Simulation summary

Mg2Cd8S6TeSe3 (space group Pm) (at 4 GPa) was studied in r²SCAN, where its maximum first-shell bond length around selenium equals 2.621 Å and its dilatation ΔV/V equals -6.136 %.
SeO<sub>2</sub>Cl<sub>2</sub> (space group #43) (at 4 GPa) was studied in r2SCAN+D3(BJ), where its maximum first-shell bond length around selenium equals 1.604 Å and its dilatation ΔV/V equals -17.47 %.
Within HSE, FrCsAu6Se4 (space group #12) ((010) biaxial strain, ε = +1.6%) is found to have a maximum first-shell bond length around selenium of 2.446 Å and a (010) out-of-plane strain of -1.830 %.
Within r2SCAN+D3(BJ), Se (space group #15) (-0.5% (001) biaxial strain) is found to have a maximum first-shell bond length around selenium of 2.367 Å and a (001) out-of-plane strain of 0.354 %.
Within HSE, Cd<sub>2</sub>ZnSSe<sub>2</sub> (space group #36) (+1.2% axial strain in the [100] direction) is found to have a maximum first-shell bond length around selenium of 2.664 Å and a strain averaged over the two transverse directions of -0.406 %.
C<sub>6</sub>H<sub>3</sub>F<sub>5</sub>O<sub>3</sub>Se (space group #2) (at 1 GPa) was studied in r2SCAN+D3(BJ), where its maximum first-shell bond length around selenium equals 1.958 Å.
Pb<sub>6</sub>CdSnSe<sub>8</sub> (space group #10) (-1.5% axial strain in the [100] direction) was studied in HSE, where its maximum first-shell bond length around selenium equals 3.160 Å and its strain averaged over the two transverse directions equals 0.484 %.
Within HSE, LiCuGeSe<sub>3</sub> (space group #1) is found to have a maximum first-shell bond length around selenium of 2.608 Å.